Computed values

OH-terminated amorphous HfO2 (6.7 OH nm⁻²), reaction acetone → C3H5O* + H* (as an enolate), in-plane cell area 1.19 nm² | r²SCAN+rVV10 (remark: one patch of a glass that a learned potential made) | d_TS(H–O) of the bond formed in the reaction: 1.22 Å | d_TS(O–Hf) of the bond formed in the reaction: 2.17 Å | C–H separation at the saddle point for the bond that breaks: 1.43 Å | lower bound on the imaginary frequency along the reaction coordinate at the transition state: 979 cm-1
bare (100) face of TiN, tricarbonyl(trimethylenemethane)ruthenium adsorbed on a full inhibitor layer of pentanenitrile (bound by BuCN → C5H8N* + ½ H2; 2.8 per nm²), less one molecule per cell,, in-plane cell area 1.78 nm² | transition-state theory on r²SCAN+rVV10 (remark: not checked against measurements; with estimated vibrations) | Arrhenius activation energy of molecular desorption at 250 °C: 1.40 eV | log10 of the pre-exponential for desorption of the adsorbed molecule without reaction, in s⁻¹, at 250 °C: 19.7 | log10[k_des,mol (s⁻¹)] at 150 °C: 3.0 | log10[k_des,mol (s⁻¹)] at 250 °C: 6.2 | log10[k_des,mol (s⁻¹)] at 350 °C: 8.3